Simulation summary

crystal & space group & system & method & result & experimental value \\
\hline
Ti48PS24 & P2/m & spin-paired calculation & DFT (r2SCAN) & mass density 4.82 g/cm³; crystal binding energy relative to isolated atoms 5.30 eV/atom; density of states at the Fermi level 0.59 per eV per atom & - \\
Zr4TaC4 & I4/m & - & DFT (r2SCAN) & mass density 7.81 g/cm³; energy relative to competing phases 73 meV atom⁻¹; crystal binding energy relative to isolated atoms 7.66 eV/atom; density of states at the Fermi level 0.44 per eV per atom & - \\
In2TeS2 & Cmc2_1 & - & r2SCAN+rVV10 & mass density 4.76 g/cm³; energy relative to competing phases 53 meV atom⁻¹; crystal binding energy relative to isolated atoms 3.39 eV/atom & - \\
MnPd5Sb & P4/mmm & - & DFT (r2SCAN) & mass density 10.09 g/cm³; energy relative to competing phases 8 meV atom⁻¹; crystal binding energy relative to isolated atoms 4.18 eV/atom; density of states at the Fermi level 0.26 per eV per atom & - \\
Ta63NbN64 & Fm-3m & - & DFT-PBEsol & mass density 15.31 g/cm³; energy relative to competing phases 296 meV atom⁻¹; density of states at the Fermi level 0.40 per eV per atom & - \\
Th3Ge2 & P4/mbm & - & DFT (r2SCAN) & mass density 10.50 g/cm³; energy relative to competing phases -4 meV atom⁻¹; crystal binding energy relative to isolated atoms 5.87 eV/atom; density of states at the Fermi level 0.82 per eV per atom & density = 10.54 g/cm³ (Th3Si2 type, X-ray) \\
Gd4Al4O11 & Pm & - & DFT (r2SCAN) & mass density 7.36 g/cm³; energy relative to competing phases 75 meV atom⁻¹; crystal binding energy relative to isolated atoms 6.65 eV/atom & - \\
Sr16Sc7ZrW8O48 & P1 & - & r2SCAN+U & mass density 6.44 g/cm³; energy relative to competing phases 5 meV atom⁻¹ & - \\
Ca2PF & Pmmn & - & DFT (r2SCAN) & mass density 2.55 g/cm³; energy relative to competing phases 23 meV atom⁻¹; crystal binding energy relative to isolated atoms 4.52 eV/atom & - \\
ordered ZnSe0.2S0.8 & I-4m2 & - & DFT (r2SCAN) & mass density 4.40 g/cm³; energy relative to competing phases 6 meV atom⁻¹; crystal binding energy relative to isolated atoms 3.12 eV/atom & - \\
Sb2O(SO4)2 & P4_12_12 & - & r2SCAN+rVV10 & mass density 4.11 g/cm³; energy relative to competing phases -4 meV atom⁻¹; crystal binding energy relative to isolated atoms 4.33 eV/atom & - \\
MgAs2O4 & P42/mbc & - & DFT (r2SCAN) & mass density 4.04 g/cm³; energy relative to competing phases -29 meV atom⁻¹; crystal binding energy relative to isolated atoms 4.51 eV/atom & - \\
Dy3Ag3As4 & I-43d & - & DFT (r2SCAN) & mass density 8.70 g/cm³; energy relative to competing phases 319 meV atom⁻¹ & - \\
HoFeO3 & Pnma & - & r2SCAN+rVV10 & mass density 8.12 g/cm³; energy relative to competing phases -18 meV atom⁻¹ & density = 7.96 g/cm³ (orthorhombic perovskite) \\
MgW15Rh48 & Fmm2 & - & DFT (r2SCAN) & mass density 14.26 g/cm³; energy relative to competing phases -5 meV atom⁻¹; crystal binding energy relative to isolated atoms 6.26 eV/atom; density of states at the Fermi level 0.70 per eV per atom & - \\
Zn2SiTe4 & I-4 & - & r2SCAN+rVV10 & mass density 5.46 g/cm³; energy relative to competing phases 14 meV atom⁻¹; crystal binding energy relative to isolated atoms 2.93 eV/atom & - \\